Computed values

We ran r2SCAN meta-GGA on CdGeAsP (I212121) (remark: signs depend on the cell's orientation) and found that its piezoelectric coefficient d14 is -2.0 pC/N, its piezoelectric coefficient d25 is -1.8 pC/N and its piezoelectric coefficient d36 is 2.5 pC/N.